| formula | functional | remark | log10(k_des/s⁻¹) at 200 °C | log10(k_des/s⁻¹) at 300 °C | log10(k_des/s⁻¹) at 400 °C |
|---|---|---|---|---|---|
| HCOOH/Ru(0001) | detailed balance with unit sticking on rev-vdW-DF2 | this method missed its lab check on binding energies | 8.0 | 9.4 | 10.4 |
| NO/Mo(111) | detailed balance with unit sticking on optB88-vdW//rev-vdW-DF2 | the same calculation in rev-vdW-DF2 missed its lab check on binding energies | -19.7 | -13.3 | -8.9 |
| cyclo[C(CH2CH3)(SiH3)CHCHCHCH](ads) on CoSi2(110), Co/Si-terminated | detailed balance with unit sticking on r²SCAN+rVV10//rev-vdW-DF2 | the same calculation in rev-vdW-DF2 missed its lab check on binding energies | -1.8 | 1.8 | 4.3 |
| MoOI adsorbed on Mo/Si-terminated tetragonal MoSi2(110) | detailed balance with unit sticking on rev-vdW-DF2 | this method missed its lab check on binding energies | -40.5 | -30.2 | -22.9 |
| N2/Ir(211) | detailed balance with unit sticking on rev-vdW-DF2 | this method missed its lab check on binding energies | 5.4 | 7.0 | 8.2 |
| adsorbed cyclo-C(CO)CHCHCHCH on the (211) surface of rhodium | detailed balance with unit sticking on r²SCAN+rVV10//rev-vdW-DF2 | the same calculation in rev-vdW-DF2 missed its lab check on binding energies; the slab's lower magnetic state isn't used | -26.1 | -18.2 | -12.7 |
| Al/Co-terminated CoAl(110) with adsorbed CH2NCCH | detailed balance with unit sticking on optB88-vdW//rev-vdW-DF2 | the same calculation in rev-vdW-DF2 missed its lab check on binding energies | -14.8 | -8.9 | -4.8 |